formula  symmetry  method  remark  result
ordered Ba₀.₅Sr₀.₅La₂CdO₅  I422, No. 97  PBEsol  doubtful  hole mass (harmonic mean over directions) 1.182 m_e
ordered Cs₀.₅Rb₀.₅CaSb  P4mm, No. 99  r2SCAN  doubtful  hole mass (harmonic mean over directions) 2.768 m_e
ordered ZrRhAs₀.₅P₀.₅  P4̄m2, No. 115  optB88-vdW  -  hole mass (harmonic mean over directions) 0.358 m_e; shear modulus (Hill average) 54.93 GPa; Young's modulus (Hill average) 147.1 GPa; elastic constant C11 232.6 GPa; elastic constant C12 99.40 GPa
ordered Sn₀.₃₇₅Si₀.₆₂₅  I4̄2m, No. 121  vdW-DF3-opt2  -  hole mass (harmonic mean over directions) 0.121 m_e
CsAlH₄  F4̄3m, No. 216  r2SCAN  doubtful  hole mass (harmonic mean over directions) 1.700 m_e
Bi₃O₄I  P4/mmm, No. 123  r²SCAN+D4  -  hole mass (harmonic mean over directions) 3.081 m_e
Cs₃SO₄Cl  P4̄3m, No. 215  MN15-L  doubtful  hole mass (harmonic mean over directions) 6.082 m_e
Ba₃In₂O₅Se  P4/mmm, No. 123  PBEsol  -  hole mass (harmonic mean over directions) 0.681 m_e; shear modulus (Hill average) 35.20 GPa; Young's modulus (Hill average) 92.00 GPa; elastic constant C11 151.9 GPa; elastic constant C12 91.93 GPa
BeCu₂SnSeS₃  P1, No. 1  PBEsol  -  hole mass (harmonic mean over directions) 0.271 m_e; shear modulus (Hill average) 34.58 GPa; Young's modulus (Hill average) 90.80 GPa; highest zone-centre vibration of the computed cell 518.0 cm⁻¹; energy of mixing from BeCu2SnSe4 and BeCu2SnS4 in the I-4 structure 3.597 meV/atom; Poisson's ratio (Hill average) 0.313
Ga₂AlAs₃  C222₁, No. 20  r2SCAN  -  hole mass (harmonic mean over directions) 0.173 m_e
B₅N₄P  I4̄, No. 82  r2SCAN  -  hole mass (harmonic mean over directions) 0.542 m_e; shear modulus (Hill average) 302.0 GPa; Young's modulus (Hill average) 684.5 GPa; elastic constant C11 679.3 GPa; elastic constant C12 104.2 GPa
Ag₃TaSe₂Te₂  Cmm2, No. 35  PBEsol  -  hole mass (harmonic mean over directions) 0.455 m_e; shear modulus (Hill average) 11.99 GPa; Young's modulus (Hill average) 30.93 GPa; Poisson's ratio (Hill average) 0.290; longitudinal speed of sound in a polycrystal 2.519 km/s
ordered In₀.₂₅Ga₀.₂₅Al₀.₅P₀.₇₅Sb₀.₂₅  Cm, No. 8  r²SCAN+D3(BJ)-ATM  -  hole mass (harmonic mean over directions) 0.241 m_e
NaInS2  P3m1  r2SCAN  doubtful  hole mass (harmonic mean over directions) 0.752 m_e
K2Sb2STe2Se  P1  MS-B86bl  doubtful  hole mass (harmonic mean over directions) 2.585 m_e
ordered SrCaMgSbAs₀.₅P₀.₅  Cm, No. 8  r2SCAN  -  hole mass (harmonic mean over directions) 0.361 m_e; highest zone-centre vibration of the computed cell 294.7 cm⁻¹; energy of mixing from Sr2Ca2Mg2AsP3 and Sr2Ca2Mg2Sb3As in the Cm structure 21.14 meV/atom